Calculated properties

Q: What does r2SCAN give for tetragonal GeLaNbO8Si [I-4m2]?
A: The energy of formation is -2.73 eV/atom.

Task: estimate the r2SCAN+D3(BJ) result for monoclinic AlAs3In2 [Pm] (remark: doubtful: it includes the strain energy of another functional's geometry).
Answer: energy of formation -0.43 eV/atom

Q: What does PBEsol give for monoclinic Ge2Pd3PtSi2 [Pm]?
A: The energy of formation is -0.58 eV/atom.

Q: What does PBEsol give for β-manganese monoboride?
A: The energy of formation is -0.55 eV/atom.
Measurements on it find a formation enthalpy of -75.31 kJ/mol (298 K).

Task: estimate the PBEsol result for orthorhombic Au2F5Li3 [Immm].
Answer: energy of formation -1.91 eV/atom

Q: What does optB88-vdW give for orthorhombic Hf3Si8Ti [C222] (remark: doubtful: it includes the strain energy of another functional's geometry)?
A: The energy of formation is -0.40 eV/atom.

Q: What does PBEsol give for orthorhombic NbSi6Ta2 [C222]?
A: The energy of formation is -0.61 eV/atom.

Task: estimate the r2SCAN result for tetragonal thallium gallium ditelluride (TlGaTe2) [I4/mcm].
Answer: energy of formation -0.46 eV/atom

Q: What does PBEsol give for orthorhombic GeIrPtSi [Pmn2_1]?
A: The energy of formation is -0.61 eV/atom.

Task: estimate the PBE+D3(BJ) result for monoclinic AlGa2InP4 [Cm] (remark: doubtful: it includes the strain energy of another functional's geometry).
Answer: energy of formation -0.40 eV/atom

Task: estimate the PBE+D3(BJ) result for SnCuO2 [P4mm].
Answer: energy of formation -0.82 eV/atom

Q: What does LDA give for monoclinic Si4Sn [C2/m] (remark: doubtful: it includes the strain energy of another functional's geometry)?
A: The energy of formation is 0.09 eV/atom.